Computed values

| Formula | Case | Functional | Remark | Formation energy from bulk corundum (α, R3̄c) and free H₂O molecules at 0 K [meV per cation] |
|---|---|---|---|---|
| free-standing α-Al₂O₃(101̄0) slab (corundum, R3̄c) with 12 cation layers | hkl in the 4.8 × 4.8 × 13.0 Å cell setting, 3 H₂O/62 Å² adsorbed on each face | LDA on r2SCAN+rVV10 geometries | not checked against measurements | 106.5 |